HgZn2S3 (P63mc), neutral Zn vacancy (site 2 of 2), 36-atom cell, from the pure elements / DFT-PBE / formation energy E<sub>f</sub>: 3.69 eV
CdHgS<sub>4</sub>Sn (I-4, no. 82), neutral Cd-on-Hg antisite, 35 atoms per supercell, pure elements as reference / DFT-PBEsol / formation energy E<sub>f</sub>: -0.81 eV
ordered Mg<sub>0.5</sub>Zn<sub>0.5</sub>Cl<sub>2</sub> (P2/m, no. 10), neutral missing Zn atom, 24 atoms per supercell, pure elements as reference / PET-OMat-S+D3(BJ) (machine-learned potential) / formation energy E<sub>f</sub>: 5.31 eV
ScGa2AlO6 (R3), neutral Ga vacancy (site 1 of 2), 40-atom cell, from the pure elements / DFT-PBE / formation energy E<sub>f</sub>: 8.24 eV
corundum-type gallium sesquioxide, neutral missing Ga atom, 40-atom supercell, Ga-rich conditions / PET-OMat-S (machine-learned potential) / formation energy E<sub>f</sub>: 8.56 eV
BiMgSbY (P4/nmm, no. 129), neutral missing Sb atom, 32 atoms per supercell, pure elements as reference / MACE-MPA-0 (machine-learned potential) / formation energy E<sub>f</sub>: 2.01 eV
ordered In<sub>0.8</sub>Al<sub>0.2</sub>As (Cm, no. 8), neutral missing As atom (site 1 of 5), 30 atoms per supercell, pure elements as reference / PET-OMat-S (machine-learned potential) / formation energy E<sub>f</sub>: 3.10 eV
CaH<sub>4</sub>Mg (P2<sub>1</sub>/m, no. 11), neutral missing H atom (site 3 of 4), 24 atoms per supercell, pure elements as reference / DFT-r2SCAN (remark: doubtful: it includes the strain energy of another functional's geometry) / formation energy E<sub>f</sub>: 1.43 eV
NaMgAs (P4/nmm), neutral Mg-on-Na antisite, under -2.4% of biaxial strain in the (001) plane, 24-atom cell, from the pure elements / PET-OMat-S (machine-learned potential) / formation energy E<sub>f</sub>: 1.04 eV
NiAs-type platinum monobismuthide, neutral missing Pt atom, 48-atom supercell, Bi-rich conditions / DFT-PBEsol / formation energy E<sub>f</sub>: 0.10 eV
AlAs (aluminium arsenide) (I-4m2, no. 119), neutral Cu interstitial, +1.5% biaxial (001) strain, 32-atom supercell, As-rich conditions / PW91 (remark: doubtful: it includes the strain energy of another functional's geometry) / formation energy E<sub>f</sub>: 2.03 eV
CdTe (cadmium(II) telluride) (I-4m2, no. 119), neutral missing Cd atom, +0.75% biaxial (001) strain, 32-atom supercell, Te-rich conditions / MACE-MPA-0 (machine-learned potential) / formation energy E<sub>f</sub>: 0.27 eV